| Compound | System | Method | Remark | Gain of s electrons in the atom's sphere (relative to the same atom without the defect) |
|---|---|---|---|---|
| amorphous In-Ga oxide (In:Ga = 2:1) | In atom (with a share of the trapped electrons; neighbours O at 2.07, 2.19, 2.25, 2.29 and 2.43 Å; nearest metal In at 2.86 Å; 2.15 Å from the defect) at an O vacancy holding one H (charge -1; as H on metal; the missing O was bonded to 3 In and 1 Ga; nearest metals In at 1.9 Å, Ga at 2.1 Å, In at 2.1 Å, In at 2.6 Å and In at 3.3 Å) | DFT (r2SCAN) | a learned potential made the glass; the structure isn't a minimum in HSE06; it may ionize in a larger cell; metals trap two of the electrons, and in HSE06 such forms are almost never as stable as charge +1 | 0.08 |